According to DFT (PBEsol), the Σ19 (532)[-111] symmetric tilt grain boundary in fcc Au (remark: the same calculation in r2SCAN missed its lab check) has a σ_GB (grain boundary energy) of 0.497 J m-2.

At the r2SCAN meta-GGA level, the fcc Al Σ11[1-10](332) STGB (remark: this method missed its lab check) shows a grain boundary formation energy of 0.542 J m-2 and an interface excess volume per area of 0.36 Å.

At the RPBE level, the fcc Rh grain boundary (Σ13, symmetric tilt, rotation axis [001], GB plane (320)) (remark: the same calculation in r2SCAN missed its lab check) shows a σ_GB (grain boundary energy) of 1.380 J m-2.

According to r2SCAN meta-GGA, the Σ59 (7-13)[11-2] symmetric tilt grain boundary in diamond-cubic Si (remark: not checked against measurements) has a σ_GB (grain boundary energy) of 0.772 J m-2 and a grain-boundary free volume per unit area of 0.05 Å.

According to RPBE, the Σ7 (321)[-111] symmetric tilt grain boundary in bcc Ta (remark: the same calculation in r2SCAN missed its lab check) has a σ_GB (grain boundary energy) of 1.148 J m-2.

At the DFT (PBEsol) level, the asymmetric 70.5° tilt grain boundary about [110], (0 0 1)/(-2 2 1) in CsCl-type RuAl (remark: not checked against measurements) shows a grain boundary formation energy of 1.25 J m-2.

According to DFT (PBEsol), the Σ13 (0001) twist grain boundary in hcp Ru (remark: the same calculation in r2SCAN missed its lab check) has a σ_GB (grain boundary energy) of 1.206 J m-2.

At the RPBE level, the Σ15 (5-12)[11-2] symmetric tilt grain boundary in L12 Al3Sc (remark: not checked against measurements) shows a σ_GB (grain boundary energy) of 0.885 J m-2.

At the DFT (PBEsol) level, the Σ73 (830)[001] symmetric tilt grain boundary in fcc Ir (remark: the same calculation in r2SCAN missed its lab check) shows a σ_GB (grain boundary energy) of 2.045 J m-2.

According to RPBE, the (107)[010] symmetric tilt boundary of C11b-MoSi2 (remark: not checked against measurements) has a σ_GB (grain boundary energy) of 1.923 J m-2.

According to r2SCAN meta-GGA, the Σ3 (110) twist grain boundary in rock-salt TiC (remark: not checked against measurements) has a grain boundary formation energy of 2.866 J m-2 and an interface excess volume per area of 0.15 Å.

According to RPBE, the Σ3 [1-10] (77-2)/(1 1 10) asymmetrical tilt grain boundary in bcc tungsten (remark: the same calculation in r2SCAN missed its lab check) has a σ_GB (grain boundary energy) of 1.729 J m-2.

At the r2SCAN meta-GGA level, the fcc Ag grain boundary (Σ13, symmetric tilt, rotation axis [001], GB plane (510)) (remark: this method missed its lab check) shows a σ_GB (grain boundary energy) of 0.545 J m-2 and a grain-boundary free volume per unit area of 0.30 Å.

According to DFT (PBEsol), the Σ43 (335)[1-10] symmetric tilt grain boundary in fcc Cu (remark: the same calculation in r2SCAN missed its lab check; may depend on the cell's size) has a σ_GB (grain boundary energy) of 0.719 J m-2.

According to DFT (PBEsol), the (11-22)[1-100] symmetric tilt grain boundary in hcp Os (remark: the same calculation in r2SCAN missed its lab check) has a σ_GB (grain boundary energy) of 0.945 J m-2.

At the RPBE level, the (21-33) twin boundary in WC-type TaN (remark: not checked against measurements; a lower structure may exist) shows a σ_GB (grain boundary energy) of 2.679 J m-2.